We ran transition-state theory on rev-vdW-DF2//r2SCAN+rVV10 on the reaction O-H* + HfCl4 → O-HfCl3* + HCl at a full inhibitor layer of 1,3-dimethylimidazol-2-ylidene (bound by IMe + H* → C5H9N2*; 0.8 per nm²) on amorphous HfO2 with 6.7 OH per nm² (1.19 nm² cell, gas at 10 Pa) (remark: not checked against measurements; from a constrained structure, not a true saddle; one patch of a glass that a learned potential made; the products lie above the transition state; with estimated vibrations) and found that its log10 of the net rate per site in s⁻¹, ignoring competing reactions (150 °C) is -3.5, its log10 of the net rate per site in s⁻¹, ignoring competing reactions (250 °C) is 0.0 and its log10 of the net rate per site in s⁻¹, ignoring competing reactions (350 °C) is 2.3.